{"compound": "Mn2OS", "space_group": "P21/m", "system": "-2.4% biaxial strain in the (100) plane", "method": "PBEsol", "calculated energy band gap [eV]": 0.0}
{"compound": "Sr2TiSnO6", "space_group": "Fm-3m", "system": "ε_[110] = -1.6%, uniaxial", "method": "PBE", "calculated energy band gap [eV]": 3.1}